Calculated properties

At the r2SCAN+rVV10 level, the reaction SiCl2* → SiCl* + Cl* (decomposition of an adsorbed fragment; the group's Cl moves to a surface Ge atom that is two bonds from its site) bridging the two atoms of one dimer (Ge and Ge) on Ge(001) 2×1 surface without co-adsorbates (2.56 nm² surface cell) shows an interatomic distance of the newly created Cl-Ge bond in the reaction product of 2.21 Å.